First-principles data

r²SCAN run on KTl (Fd-3m) finished: ρ = 6.13 g/cc, decomposition energy ΔEd (compound minus competing phases) = 37 meV per atom, E_coh per atom = 1.61 eV atom⁻¹, total DOS at the Fermi energy = 0.22 per eV per atom
r²SCAN run on NaBiZnO4 (Pc) finished: magnetization M = 0.00 μ_B/atom
r²SCAN run on Y2RuGa3 (R-3m) finished: formation enthalpy = -0.64 eV atom⁻¹
r²SCAN run on MgMn4BeAs4 (P222) finished: ρ = 4.53 g/cc, decomposition energy ΔEd (compound minus competing phases) = 76 meV per atom, E_coh per atom = 3.39 eV atom⁻¹
r²SCAN run on HfTiN2 (P4/nmm) finished: volume per atom = 10.7 Å3/atom
GGA-PBE run on FeF3 (Pm-3m) finished: magnetization M = 0.00 μ_B/atom
DD-RSH-CAM with spin-orbit coupling run on Cs4TlBr5 (R-3m) finished: theoretical difference between the lowest direct and fundamental band gaps (E_dir − Eg) in DD-RSH-CAM = 0.08 eV
r²SCAN run on Ga3Al (Pmn2_1) finished: magnetization M = 0.00 μ_B/atom
HSE run on ScTi3N5 (Cm) finished: theoretical min. direct gap = 2.63 eV
r²SCAN run on MgMn2Ni4Sn (P4/mmm) finished: maximum local magnetic moment = 3.85 μ_B, saturation magnetisation μ_0M_s = 1.08 T, magnitude of the spin polarization at the Fermi level = 45 %, energy of the lowest non-ferromagnetic order relative to the ferromagnetic state = 42 meV per magnetic atom
r²SCAN+U run on Li2CoO3 (C2/c) finished: ρ = 4.20 g/cc, decomposition energy ΔEd (compound minus competing phases) = -9 meV per atom
r²SCAN+rVV10 run on CrMoCl6 (R3) (remark: the magnetic order is undecided) finished: maximum local magnetic moment = 2.77 μ_B, saturation magnetisation μ_0M_s = 0.38 T, energy of the lowest non-ferromagnetic order relative to the ferromagnetic state = 0.0 meV per magnetic atom